formula, case, theory, remark, result
"thiophene adsorbed on bare cubic TaN(100), distorted", "coverage 0.65 per nm², intact", r2SCAN+rVV10, "the thin slab distorts; the surface is metastable, as it has a lower form", length of the shortest adsorbate-to-surface C-Ta bond 2.31 Å; length of the shortest adsorbate-to-surface S-Ta bond 2.62 Å; largest S-C bond length change upon adsorption 0.168 Å; maximum change in C–C bond length upon adsorption 0.117 Å; largest C-H bond length change upon adsorption 0.016 Å
aniline inhibitor adsorbed on uncovered Ta(110), "coverage 0.81 per nm², intact", r2SCAN+rVV10, -, length of the shortest adsorbate-to-surface C-Ta bond 2.32 Å; length of the shortest adsorbate-to-surface N-Ta bond 2.31 Å; length of the shortest adsorbate-to-surface H-Ta bond 2.30 Å; maximum change in C–C bond length upon adsorption 0.069 Å; largest C-N bond length change upon adsorption 0.036 Å; largest C-H bond length change upon adsorption 0.023 Å